1. monoclinic HfO2 [P21/c], Os on Hf's site, net spin 2 μB at charge 0 and 1 μB at charge -1: r2SCAN (remark: the host also self-traps holes; from an extrapolated curve; such barriers missed their lab check, and real ones can be far lower) classical capture barrier from the configuration-coordinate curves (hole capture at charge -1) 1.54 eV